{"formula": "Ru6Ga5Ge", "sg": "Cmmm, orthorhombic", "xc": "r²SCAN", "density [g/cm³]": 10.55, "energy above competing phases [meV/atom]": 0, "cohesive energy [eV/atom]": 4.98, "states at Fermi level [per eV per atom]": 0.79}
{"formula": "Zr4BN2", "sg": "R-3m, rhombohedral", "xc": "r²SCAN", "density [g/cm³]": 6.63, "energy above competing phases [meV/atom]": 49, "cohesive energy [eV/atom]": 6.84, "states at Fermi level [per eV per atom]": 0.55}
{"formula": "Ta3B2", "sg": "P4/mbm", "xc": "r²SCAN", "density [g/cm³]": 14.92, "energy above competing phases [meV/atom]": -32, "cohesive energy [eV/atom]": 7.99, "states at Fermi level [per eV per atom]": 0.24, "lab value": "density 15 g/cm³ (X-ray)"}
{"formula": "Cs3O", "sg": "P63/mcm, hexagonal", "xc": "rev-vdW-DF2", "density [g/cm³]": 2.99, "energy above competing phases [meV/atom]": -8, "states at Fermi level [per eV per atom]": 0.50}